Calculated properties

copper mercury tin selenide (Cu₂HgSnSe₄) [Amm2, no. 38] was studied in hybrid DFT (HSE06), where its calculated energy band gap equals 0.0 eV. In the lab, Cu2HgSnSe4 (tetragonal, I-42m) shows a band gap of 0.17 eV.
scandium digermanide [Fddd, no. 70] was studied in HISS, where its calculated energy band gap equals 0.0 eV. Measurements on ScGe2 (ZrSi2 type) find a band gap of 0 eV (a metal, no gap).
A slab model of the (110) surface of Mg-La compound Mg₈La (about 14 Å thick ({100} on the underlying cubic axes)) was studied in hybrid DFT (HSE06), where its calculated energy band gap equals 0.0 eV.
A slab model of the (001) surface of Fe-Co-Ni compound FeCo₆Ni₂ (about 10 Å thick (on the ordered crystal's own axes), with Pt for the outermost Co) was studied in hybrid DFT (HSE06), where its calculated energy band gap equals 0.0 eV.
Within HISS+SOC, a (100)-oriented surface of Ru-Rh-Pt compound RuRh₂Pt [I4/mmm, no. 139] (3.8 Å film) is found to have a calculated energy band gap of 0.0 eV.
Within DFT (r2SCAN), the Nb-W-Mo compound Nb₄W₃Mo₄ [C2/m, no. 12] is found to have a calculated energy band gap of 0.0 eV.
Within r²SCAN+rVV10, a (100)-oriented surface of Ca-Zn-Al compound Ca₆ZnAl [I4/mmm, no. 139] (7.9 Å film) is found to have a calculated energy band gap of 0.0 eV.
A slab model of the (110) surface of Ir-Co-Ni-Al compound Ir₂Co₂NiAl₅ (about 8 Å thick ({101} on the underlying tetragonal axes)) was studied in DFT-PBEsol, where its calculated energy band gap equals 0.0 eV.
A (001)-oriented surface of rubidium permanganate [Pnma, no. 62] (3.8 Å film) was studied in HSE12s, where its calculated energy band gap equals 3.8 eV.
Within N12-SX, a (110)-oriented surface of cadmium polonide [F-43m, no. 216] (7.1 Å film) is found to have a calculated energy band gap of 1.5 eV.
Within PBEsol+DMFT, the (001) surface of Mo2IrNiGe2 [P-4m2] (18.9 Å film) is found to have a calculated energy band gap of 0.0 eV.
A (100)-oriented surface of silver copper aluminum sulfide (AgCuAl₂S₄) [I-42m, no. 121] (13.3 Å film) was studied in r²SCAN+D3(BJ)-ATM, where its calculated energy band gap equals 1.1 eV.